Calculated properties

Task: estimate the PBE+U result for monoclinic Cs2F6NiRb (C2/m).
Answer: volume 20 Å³/atom

Task: estimate the PET-OMat-S (machine-learned potential) result for hexagonal MnNiP (P-62m).
Answer: volume 11 Å³/atom

Q: What does DFT-LDA give for Pb2ZrTiO6 (Pmm2) (+2.4% biaxial strain in the (010) plane)?
A: The volume is 14 Å³/atom.

Task: estimate the PET-OMAD-S (machine-learned potential) result for trigonal MoN2Nb (P-3m1) (at p = 10 GPa).
Answer: volume 10 Å³/atom